Computed values

[r²SCAN] Cr2FeIr (space group Immm): mean Bader charge (Cr) = 0.65 e, mean Bader charge (Fe) = 0.21 e, mean Bader charge (Ir) = -1.50 e
[r²SCAN] monoclinic AuMnSb2 (space group Pm): mean Bader charge (Mn) = 0.75 e, mean Bader charge (Au) = -0.68 e, mean Bader charge (Sb) = -0.03 e
[r²SCAN+rVV10] SrLaPd2Sb2 (space group P63/mmc): mean Bader charge (Sr) = 1.44 e, mean Bader charge (La) = 1.63 e, mean Bader charge (Pd) = -0.82 e, mean Bader charge (Sb) = -0.71 e
[r²SCAN+rVV10] triclinic C14H6Br4F4I2N6 (space group P-1): mean Bader charge (C) = 0.57 e, mean Bader charge (H) = 0.36 e, mean Bader charge (N) = -1.30 e, mean Bader charge (I) = 0.30 e, mean Bader charge (Br) = -0.05 e, mean Bader charge (F) = -0.69 e